At the transition-state theory on r2SCAN+rVV10 (no better than guessing on published processes) level, the initial uptake of bis(2,4-dimethylpentadienyl)ruthenium after the inhibitor bis(dimethylamino)dimethylsilane (100 Pa; a full layer wherever it stays) on bare Ru(0001) versus methylated amorphous SiO2 (SiOCH model) with 2.8 Si-CH3 per nm² and 1.4 OH per nm² (precursor pressure of 10 Pa) (remark: this method missed its lab check on sticking probabilities; first steps on ideal surfaces, not a film's selectivity; one patch of a glass that a learned potential made; the slab may have a lower form; this approach missed its lab check on selectivity; uptake on Ru(0001) may be too high; uptake on SiOCH is rough) shows a decadic logarithm of the uptake rate ratio r(Ru(0001))/r(SiOCH) at 150 °C of 10.3, a decadic logarithm of the uptake rate ratio r(Ru(0001))/r(SiOCH) at 250 °C of 7.9 and a decadic logarithm of the uptake rate ratio r(Ru(0001))/r(SiOCH) at 350 °C of 6.3.